{"compound": "a-InGaZnO4 at a low density of 5.53 g/cm³", "system": "O atom (neighbours Ga at 1.83 Å (which has 4 O), Ga at 1.83 Å (4 O), In at 2.08 Å (5 O)), undefected host, quenched structure no. 4, broadening width 1 eV, energies corrected to reproduce the experimental peak in ZnO", "method": "r²SCAN with half a core hole", "remark": "not checked against measurements; a learned potential made the glass", "oxygen K-edge photoabsorption cross section at peak 1 of 2 [Mb]": 1.25, "cross section at the 2nd of 2 maxima in the O K-edge NEXAFS [Mb]": 1.22}